Simulation summary

According to DFT-PBEsol, Mn3Ga2Si (Cmmm) (on the lattice of Mn3Al2Si) has a density of states within about 0.2 eV of the Fermi level of 0.587 states/eV per atom, a spin polarisation near the Fermi level of -40.48 %, a shear modulus (Hill average) of 65.30 GPa, a Young's modulus (Hill average) of 173.5 GPa, a largest spin moment on one atom of 2.088 μB and a Poisson's ratio (Hill average) of 0.329.
According to DFT (r2SCAN), Zr3NiO (Cmcm) (-3% biaxial strain in the (001) plane) has a density of states within about 0.2 eV of the Fermi level of 0.607 states/eV per atom, an energy relative to the unstrained cell of 30.59 meV/atom and a mean in-plane stress, positive in tension of -10.44 GPa.
According to rVV10, SbS (C2/m) has a density of states within about 0.2 eV of the Fermi level of 0.139 states/eV per atom.
At the DFT (LDA) level, In₂SnSTe₂ (P3m1) (remark: doubtful) shows a density of states within about 0.2 eV of the Fermi level of 0.457 states/eV per atom.
At the DFT-PBEsol level, Pb₃Hg₂Se₂Te₃ (Immm) shows a density of states within about 0.2 eV of the Fermi level of 0.182 states/eV per atom.
At the DFT (r2SCAN) level, Ti₃IrPt₂Si₃ (P3m1) (remark: doubtful: the average over energy may be far from the value at the Fermi level itself, and can even change the other way) shows a density of states within about 0.2 eV of the Fermi level of 0.484 states/eV per atom.
According to MVS, Ni₂PdSn₂ (P3m1) (ε_biax = +1.5% in the (0001) plane, all other strains zero) has a density of states within about 0.2 eV of the Fermi level of 0.453 states/eV per atom.
At the hybrid DFT (HSE06) level, BaNiPb3 (I4mm) (on the lattice of BaPdPb3) shows a density of states within about 0.2 eV of the Fermi level of 0.343 states/eV per atom, a shear modulus (Hill average) of 19.60 GPa, a Young's modulus (Hill average) of 49.72 GPa, an elastic constant C11 of 62.92 GPa, an elastic constant C12 of 25.74 GPa and an elastic constant C13 of 20.83 GPa.
According to MS-B86bl, Mn₇Os (I4/mmm) has a density of states within about 0.2 eV of the Fermi level of 0.975 states/eV per atom, a spin polarisation near the Fermi level of -11.15 % and a largest spin moment on one atom of 2.608 μB.
According to DFT-PBEsol, Cr5W2 (I4/mmm) has a density of states within about 0.2 eV of the Fermi level of 0.726 states/eV per atom.
According to rev-vdW-DF2, Sc₃GeN (Pm3̄m) (at 12 GPa) has a density of states within about 0.2 eV of the Fermi level of 0.530 states/eV per atom.
According to DFT (r2SCAN), In₃P₂Sb (I4/mmm) (at 1 GPa) has a density of states within about 0.2 eV of the Fermi level of 0.483 states/eV per atom.